With r2SCAN, we obtain for BaAl2TeO6 (C2/c) (at a temperature of 300 K) a lattice thermal conductivity of 3.7 W/(m K), a monoisotopic lattice thermal conductivity of 3.7 W/(m K), a κL at 100 nm grain size of 2.8 W/(m K), a lattice component of thermal diffusivity of 1.8 mm²/s, an isochoric volumetric heat capacity of 2.05 MJ/(m³ K) and a heat-capacity-weighted anharmonic phonon linewidth as a percentage of frequency of 2.0.
Calculations on Sr2BiVO6 (Cmc21) (at a temperature of 300 K) with r2SCAN yield a lattice thermal conductivity of 1.7 W/(m K), a monoisotopic lattice thermal conductivity of 1.7 W/(m K), a κL at 100 nm grain size of 1.3 W/(m K), a lattice component of thermal diffusivity of 0.84 mm²/s, an isochoric volumetric heat capacity of 2.00 MJ/(m³ K) and a heat-capacity-weighted anharmonic phonon linewidth as a percentage of frequency of 3.5.
With r2SCAN, we obtain for orthorhombic NaTaO3 (Pnma) (at 600 K) a lattice thermal conductivity along the a axis of 2.7 W/(m K), a phonon thermal conductivity along b of 2.6 W/(m K) and a lattice thermal conductivity κl in the c direction of 2.8 W/(m K).
Calculations on YBi2O4Br (P4/mmm) (at a temperature of 300 K) with r2SCAN yield a lattice thermal conductivity along the a axis of 10 W/(m K), a phonon thermal conductivity along b of 10 W/(m K) and a lattice thermal conductivity κl in the c direction of 1.6 W/(m K).
With r²SCAN+U, we obtain for LaCoTeO6 (P312) (at a temperature of 600 K) a lattice thermal conductivity of 4.7 W/(m K), a monoisotopic lattice thermal conductivity of 4.7 W/(m K), a κL at 100 nm grain size of 3.8 W/(m K), a lattice component of thermal diffusivity of 1.6 mm²/s, an isochoric volumetric heat capacity of 2.92 MJ/(m³ K) and a heat-capacity-weighted anharmonic phonon linewidth as a percentage of frequency of 1.9.
Calculations on CaFeOSe (Cmc21) (at a temperature of 300 K) with r2SCAN yield a lattice thermal conductivity of 4.6 W/(m K), a monoisotopic lattice thermal conductivity of 4.7 W/(m K), a κL at 100 nm grain size of 3.1 W/(m K), a lattice component of thermal diffusivity of 2.4 mm²/s, an isochoric volumetric heat capacity of 1.95 MJ/(m³ K) and a heat-capacity-weighted anharmonic phonon linewidth as a percentage of frequency of 1.7.
Calculations on Pb2TeO5 (C2/c) (at a temperature of 300 K) with r2SCAN yield a lattice thermal conductivity along the a axis of 1.3 W/(m K), a phonon thermal conductivity along b of 1.2 W/(m K) and a lattice thermal conductivity κl in the c direction of 1.9 W/(m K).
With r²SCAN+U+rVV10, we obtain for VOBr (Pmmn) (at a temperature of 300 K) a lattice thermal conductivity along the a axis of 14 W/(m K), a phonon thermal conductivity along b of 16 W/(m K) and a lattice thermal conductivity κl in the c direction of 1.3 W/(m K).
Calculations on Ag2BeSnS4 (I-4) (at a temperature of 300 K) with r2SCAN yield a lattice thermal conductivity along the a axis of 1.1 W/(m K), a phonon thermal conductivity along b of 1.1 W/(m K) and a lattice thermal conductivity κl in the c direction of 0.83 W/(m K).
Calculations on Y2TeO6 (P212121) (at a temperature of 300 K) with r2SCAN yield a lattice thermal conductivity along the a axis of 4.6 W/(m K), a phonon thermal conductivity along b of 4.2 W/(m K) and a lattice thermal conductivity κl in the c direction of 4.2 W/(m K).
Calculations on NiSn(PO4)2 (P21/m) (at a temperature of 300 K) with r²SCAN+U yield a lattice thermal conductivity of 7.4 W/(m K), a monoisotopic lattice thermal conductivity of 7.4 W/(m K), a κL at 100 nm grain size of 4.4 W/(m K), a lattice component of thermal diffusivity of 3.2 mm²/s, an isochoric volumetric heat capacity of 2.33 MJ/(m³ K) and a heat-capacity-weighted anharmonic phonon linewidth as a percentage of frequency of 1.4.
With r2SCAN, we obtain for CaRuO4 (P-1) (at a temperature of 300 K) a lattice thermal conductivity of 3.0 W/(m K), a monoisotopic lattice thermal conductivity of 3.1 W/(m K), a κL at 100 nm grain size of 2.5 W/(m K), a lattice component of thermal diffusivity of 1.2 mm²/s, an isochoric volumetric heat capacity of 2.50 MJ/(m³ K) and a heat-capacity-weighted anharmonic phonon linewidth as a percentage of frequency of 2.9.